Mg$_3$Ti$_5$N$_8$ (R$\bar{3}$m, no. 166) was studied in r²SCAN, where its net moment equals 0.0 μB per atom.
ThS (P63/mmc) was studied in r²SCAN, where its net moment equals 0.0 μB per atom.
Within r²SCAN, Ge2SiN4 (P21/m) is found to have a net moment of 0.0 μB per atom.
Within r²SCAN, Ca$_3$As$_2$O$_6$ (R$\bar{3}$, no. 148) is found to have a net moment of 0.0 μB per atom.
Within HSE06, HgGe$_2$Si$_2$O$_7$ (P$\bar{1}$, no. 2) is found to have a net moment of 0.0 μB per atom.
Within optB88-vdW, Bi2S3 (P-3m1) is found to have a net moment of 0.0 μB per atom.
Within HSEsol, FOOF (C2, no. 5) is found to have a net moment of 0.0 μB per atom.
Within r²SCAN, Ti$_3$B$_2$N$_2$ (R$\bar{3}$m, no. 166) is found to have a net moment of 0.0 μB per atom.
AlSiCN (P3m1) was studied in r²SCAN+U, where its net moment equals 0.0 μB per atom.
Within r²SCAN, MoO3 (R-3c) is found to have a net moment of 0.0 μB per atom.
Zn$_2$NiO$_4$ (P4$_1$22, no. 91) was studied in r²SCAN+U, where its net moment equals 0.0 μB per atom.
lithium vanadium disulfide (C2/m, no. 12) was studied in r²SCAN+rVV10, where its net moment equals 0.0 μB per atom.
Within r²SCAN+rVV10, ThCr2Si2-type SrPd$_2$Sb$_2$ (I4/mmm, no. 139) is found to have a net moment of 0.0 μB per atom.
Ti$_4$V$_4$Fe$_{15}$Si$_9$ (R3m, no. 160) was studied in r²SCAN, where its net moment equals 0.0 μB per atom.
RhIrAl2 (Fm-3m) was studied in r²SCAN, where its net moment equals 0.0 μB per atom.
Cs$_6$NiAs$_2$ (Cmcm, no. 63) was studied in r²SCAN, where its net moment equals 0.0 μB per atom.